{"compound": "AgCu6Ga", "space_group": "#187", "method": "r2SCAN meta-GGA", "ε″ (interband, 0.5 eV)": 58, "ε″ (interband, 0.75 eV)": 39, "ε″ (interband, 1 eV)": 30, "ε″ (interband, 1.25 eV)": 33, "ε″ (interband, 1.5 eV)": 24, "ε″ (interband, 2 eV)": 8.5}